We ran hybrid DFT (HSE06) on C30H40N2O2S4 (P-1) and found that its calculated band gap is 1.6 eV.
When Ra3In2O5Cl2 (I4/mmm) is calculated with hybrid DFT (HSE06), the calculated band gap is 2.5 eV.
We ran DFT (r2SCAN) on Hg2B12H12 (P2_1/c) and found that its calculated band gap is 3.3 eV.
We ran DFT (r2SCAN) on LuCu3Al2 (Cmmm) and found that its calculated band gap is 0.0 eV.